Calculated properties

formula	symmetry	method	remark	result
Ca2FeO3	Immm	rev-vdW-DF2+U	not the ground state	hole mass (harmonic mean over directions) 2.962 m_e; largest spin moment on one atom 3.718 μB
AuRbCs2C4N4	Cc, no. 9	HSE06	doubtful	hole mass (harmonic mean over directions) 8.592 m_e
Cs5HBr4	I4/m	optPBE-vdW	doubtful	hole mass (harmonic mean over directions) 3.510 m_e
ordered AlP0.25As0.75	Amm2, no. 38	GGA-PBEsol	-	hole mass (harmonic mean over directions) 0.255 m_e; shear modulus (Hill average) 40.91 GPa; Young's modulus (Hill average) 104.0 GPa; Poisson's ratio (Hill average) 0.271; Vickers hardness (empirical estimate) 6.178 GPa